First-principles data

Compound & System & Functional & Remark & Gibbs adsorption energy within the harmonic approximation at 200 °C and 10 Pa [eV] & Gibbs adsorption energy within the harmonic approximation at 300 °C and 10 Pa [eV] & Gibbs adsorption energy within the harmonic approximation at 400 °C and 10 Pa [eV] \\
\hline
Cu(acac)2 adsorbed on Al-terminated θ-CuAl2(001) & acac: acetylacetonate & RPBE//rev-vdW-DF2 & the same calculation in rev-vdW-DF2 missed its lab check on binding energies; the surface itself rearranges & -0.66 & -0.33 & 0.00 \\